DFT results

methylated amorphous SiO2 (a model of SiOCH), with 2.8 Si-CH3 and 1.4 OH per nm², WF6 adsorbed, 1.45 nm² cell, gas at 10 Pa; transition-state theory on ωB97M-V//r2SCAN+rVV10 (remark: not checked against measurements; one patch of a glass that a learned potential made; the slab may have a lower form); log10 of the fractional coverage of physisorbed or chemisorbed intact molecules in equilibrium with the gas at 250 °C, not counting reactions: -7.8